Relaxed structures from a DFT study of interstitial Ag in Al8SbAs7 (F-43m)

They can include metastable forms and reference structures, such as a clean host or a free molecule. Learned potentials proposed many of the starting structures, and made any amorphous part.

A periodic cell (AgAl32As28Sb4, charge +1), relaxed in DD-RSH-CAM:
65
Lattice="0 11.485 0 -11.485 0 0 0 0 11.485" pbc="T T T"
Al -4.291 1.411 1.412
Al -7.295 4.167 1.402
Al -1.41 4.287 1.407
Al -10.05 7.171 1.412
Al -4.149 7.313 1.385
Al -7.174 10.052 1.407
Al -9.995 1.466 1.494
Al -1.46 10.002 1.49
Ag -5.713 5.75 2.842
As -5.731 2.833 2.865
As -11.48 2.859 2.86
As -8.629 5.731 2.866
As -2.832 5.734 2.852
As -11.466 8.604 2.858
As -5.727 8.63 2.853
As -8.603 11.466 2.86
As -2.858 11.481 2.858
Al -1.475 7.242 4.249
Al -4.22 9.987 4.249
Al -1.404 1.401 4.292
Al -7.245 1.472 4.253
Al -9.99 4.217 4.254
Al -10.061 10.058 4.291
Al -4.217 4.211 4.388
Al -7.25 7.245 4.389
As -8.608 2.853 5.746
Sb -11.475 5.731 5.723
As -2.856 8.605 5.742
As -11.473 11.473 5.735
Sb -5.73 11.472 5.723
As -2.809 2.807 5.776
As -5.735 5.727 5.758
As -8.655 8.653 5.777
Al -10.047 1.415 7.17
Al -4.252 1.462 7.239
Al -1.463 4.247 7.24
Al -7.179 4.283 7.175
Al -10 7.209 7.239
Al -4.289 7.172 7.17
Al -7.215 9.999 7.24
Al -1.419 10.043 7.164
As -11.466 2.858 8.604
As -5.736 2.859 8.604
As -8.603 5.725 8.604
As -2.858 5.737 8.601
As -11.477 8.607 8.6
As -5.724 8.604 8.6
As -8.603 11.481 8.604
As -2.854 11.47 8.599
Al -7.156 1.405 10.03
Al -1.481 1.48 9.978
Al -4.213 4.214 9.968
Al -10.057 4.305 10.03
Al -7.247 7.248 9.968
Al -1.401 7.153 10.023
Al -9.981 9.981 9.978
Al -4.309 10.061 10.023
As -8.648 2.813 11.425
Sb -5.723 5.739 11.417
As -2.796 8.666 11.406
As -2.854 2.854 11.481
As -11.471 5.732 11.472
As -8.608 8.608 11.481
Sb -11.468 11.478 11.463
As -5.73 11.475 11.472

A periodic cell (AgAl32As28Sb4, net moment 1 μB), relaxed in DD-RSH-CAM:
65
Lattice="0 11.485 0 -11.485 0 0 0 0 11.485" pbc="T T T"
Al -4.376 1.342 1.346
Al -1.347 4.372 1.344
Al -10.022 7.18 1.429
Al -7.186 10.016 1.428
Al -9.958 1.471 1.474
Al -7.251 4.238 1.476
Al -4.246 7.244 1.475
Al -1.479 9.951 1.476
As -11.434 2.86 2.856
As -5.765 2.856 2.857
Ag -2.856 2.851 2.851
As -8.603 5.746 2.858
As -2.857 5.768 2.855
As -11.456 8.599 2.857
As -5.746 8.602 2.855
As -2.861 11.436 2.858
As -8.6 11.457 2.855
Al -7.248 1.472 4.243
Al -9.959 4.241 4.244
Al -1.477 7.244 4.243
Al -4.247 9.955 4.244
Al -7.184 7.18 4.29
Al -10.021 10.016 4.29
Al -1.349 1.343 4.373
Al -4.371 4.365 4.369
As -8.601 2.86 5.743
Sb -11.478 5.725 5.728
As -8.602 8.599 5.729
As -2.858 8.602 5.743
Sb -5.731 11.472 5.727
As -2.859 2.857 5.763
As -5.777 5.775 5.774
As -11.424 11.422 5.776
Al -10.022 1.424 7.182
Al -4.246 1.471 7.244
Al -1.478 4.239 7.247
Al -7.184 4.286 7.182
Al -9.982 7.22 7.222
Al -4.293 7.179 7.181
Al -7.227 9.975 7.224
Al -1.431 10.017 7.182
As -11.457 2.857 8.6
As -5.745 2.86 8.598
As -8.601 5.731 8.598
As -2.86 5.745 8.601
As -11.471 8.601 8.599
As -5.731 8.599 8.6
As -8.603 11.471 8.6
As -2.858 11.457 8.598
Al -7.185 1.424 10.019
Al -1.476 1.471 9.957
Al -4.247 4.242 9.957
Al -10.022 4.285 10.019
Al -7.224 7.22 9.979
Al -1.432 7.179 10.02
Al -9.983 9.978 9.98
Al -4.293 10.017 10.019
As -2.858 2.86 11.431
As -11.422 5.779 11.42
As -5.78 11.422 11.422
As -8.603 2.857 11.454
Sb -5.731 5.725 11.476
As -8.602 8.601 11.468
As -2.86 8.599 11.454
Sb -11.478 11.472 11.476

A periodic cell (AgAl32As28Sb4, charge -1), relaxed in DD-RSH-CAM:
65
Lattice="0 11.485 0 -11.485 0 0 0 0 11.485" pbc="T T T"
Al -4.363 1.356 1.358
Al -1.371 4.349 1.367
Al -10.022 7.18 1.431
Al -7.19 10.012 1.426
Al -9.944 1.478 1.485
Al -7.271 4.23 1.485
Al -4.24 7.259 1.485
Al -1.487 9.933 1.484
Ag -2.861 2.841 2.856
As -11.416 2.857 2.86
As -5.778 2.861 2.852
As -8.605 5.757 2.86
As -2.86 5.786 2.858
As -11.446 8.597 2.858
As -5.755 8.606 2.853
As -8.597 11.448 2.852
As -2.857 11.424 2.854
Al -7.26 1.484 4.231
Al -9.944 4.232 4.239
Al -1.487 7.26 4.237
Al -4.235 9.943 4.233
Al -7.187 7.185 4.29
Al -10.015 10.013 4.289
Al -1.363 1.357 4.361
Al -4.355 4.349 4.353
Sb 0 5.719 5.722
As -8.601 8.6 5.732
Sb -5.722 11.482 5.717
As -8.596 2.863 5.753
As -2.854 2.861 5.776
As -5.77 5.774 5.767
As -2.855 8.606 5.753
As -11.424 11.427 5.77
Al -10.017 1.425 7.185
Al -7.187 4.29 7.184
Al -9.984 7.217 7.221
Al -4.293 7.184 7.184
Al -7.222 9.979 7.22
Al -1.428 10.014 7.186
Al -4.235 1.482 7.255
Al -1.486 4.232 7.266
As -11.447 2.856 8.602
As -5.753 2.863 8.594
As -8.603 5.733 8.6
As -2.862 5.756 8.603
As -11.468 8.599 8.601
As -5.734 8.6 8.599
As -2.855 11.449 8.594
As -8.602 11.468 8.599
Al -1.486 1.477 9.943
Al -4.242 4.233 9.943
Al -7.188 1.425 10.013
Al -10.023 4.283 10.02
Al -7.223 7.218 9.982
Al -1.434 7.179 10.02
Al -9.985 9.979 9.982
Al -4.292 10.014 10.013
As -8.605 2.855 11.443
As -2.862 2.856 11.413
As -11.434 5.767 11.432
As -2.861 8.597 11.443
As -5.775 11.427 11.422
Sb -5.727 5.719 11.484
As -8.604 8.599 11.465
Sb 0.001 11.476 11.483

A periodic cell (AgAl32As28Sb4, charge +3), relaxed in DD-RSH-CAM with forces of up to 0.11 eV/Å left:
65
Lattice="0 11.485 0 -11.485 0 0 0 0 11.485" pbc="T T T"
As -8.605 8.615 0.001
Al -4.242 1.364 1.365
Al -7.239 4.24 1.431
Al -1.421 4.319 1.422
Al -10.112 7.233 1.369
Al -7.164 10.062 1.422
Al -9.97 1.514 1.496
Al -4.207 7.277 1.503
Al -1.5 9.979 1.506
As -5.676 2.808 2.794
As -8.668 5.8 2.803
As -2.859 0 2.869
As -0.035 2.849 2.852
As -2.86 5.735 2.853
As -11.479 8.62 2.869
As -5.75 8.624 2.855
As -8.637 11.449 2.85
Al -7.239 1.449 4.237
Al -10.032 4.243 4.242
Al -1.489 7.268 4.243
Al -4.215 9.994 4.244
Al -1.43 1.419 4.316
Ag -7.164 4.295 4.34
Al -4.249 4.322 4.312
Al -7.161 7.233 4.315
Al -10.064 10.052 4.315
As -2.865 2.861 5.725
Sb -0.024 5.744 5.744
As -8.622 8.62 5.726
As -2.861 8.622 5.742
Sb -5.741 11.462 5.743
As -0.011 11.471 5.732
As -8.696 2.789 5.809
As -5.663 5.823 5.806
Al -10.129 1.351 7.248
Al -1.5 4.239 7.247
Al -7.164 4.322 7.227
Al -4.233 7.246 7.248
Al -7.242 9.983 7.248
Al -1.424 10.06 7.173
Al -4.211 1.522 7.258
Al -9.962 7.274 7.258
As -5.757 2.857 8.617
As 0.001 2.877 8.616
As -8.628 5.728 8.617
As -2.855 5.745 8.62
As -5.737 8.624 8.618
As -0.024 8.612 8.613
As -8.605 11.482 8.618
As -2.873 11.461 8.612
Al -1.497 1.523 9.985
Al -4.218 4.248 9.983
Al -7.235 7.265 9.983
Al -9.959 9.984 9.987
Al -7.171 1.421 10.057
Al -10.062 4.312 10.056
Al -1.424 7.169 10.06
Al -4.314 10.057 10.057
As -8.628 2.855 11.449
As -2.866 2.878 11.484
Sb -5.735 5.748 11.458
As -0.005 5.735 11.473
As -2.866 8.617 11.456
As -5.747 11.476 11.471
Sb -0.025 11.459 11.459

A periodic cell (AgAl32As28Sb4, charge +2, net moment 1 μB), relaxed in DD-RSH-CAM:
65
Lattice="0 11.485 0 -11.485 0 0 0 0 11.485" pbc="T T T"
Al -4.242 1.366 1.366
Al -7.238 4.242 1.424
Al -1.424 4.318 1.422
Al -10.112 7.235 1.369
Al -7.165 10.059 1.422
Al -9.981 1.502 1.49
Al -4.221 7.262 1.492
Al -1.496 9.983 1.496
As -5.679 2.814 2.797
As -8.664 5.799 2.804
As -8.632 11.454 2.849
As -0.029 2.852 2.85
As -2.856 5.745 2.853
As -11.481 8.622 2.869
As -5.74 8.627 2.854
As -2.857 11.484 2.87
Al -7.243 1.438 4.24
Al -10.043 4.24 4.242
Al -1.489 7.255 4.244
Al -4.228 9.994 4.244
Al -1.431 1.422 4.313
Ag -7.168 4.298 4.345
Al -4.245 4.319 4.308
Al -7.164 7.237 4.31
Al -10.061 10.052 4.313
As -2.861 2.861 5.734
Sb -0.014 5.75 5.747
As -8.623 8.623 5.734
As -2.858 8.625 5.742
Sb -5.735 11.47 5.746
As -0.01 11.473 5.736
As -8.694 2.791 5.81
As -5.663 5.822 5.803
Al -4.225 1.506 7.249
Al -1.496 4.243 7.24
Al -7.168 4.317 7.232
Al -4.234 7.246 7.246
Al -9.977 7.258 7.249
Al -7.238 9.986 7.24
Al -1.427 10.057 7.177
Al -10.13 1.351 7.253
As -5.744 2.86 8.62
As -0.003 2.876 8.62
As -8.624 5.74 8.62
As -2.854 5.746 8.62
As -5.736 8.627 8.619
As -0.015 8.613 8.613
As -8.606 11.479 8.621
As -2.871 11.469 8.613
Al -1.497 1.506 9.988
Al -4.23 4.249 9.985
Al -7.232 7.253 9.985
Al -9.975 9.984 9.99
Al -7.171 1.424 10.052
Al -10.059 4.311 10.052
Al -1.426 7.171 10.057
Al -4.311 10.056 10.056
As -8.628 2.855 11.452
As -2.863 2.878 11.482
As -0.003 5.739 11.473
Sb -5.73 5.753 11.465
As -8.603 8.619 11.483
As -2.864 8.618 11.463
As -5.743 11.479 11.471
Sb -0.012 11.471 11.47
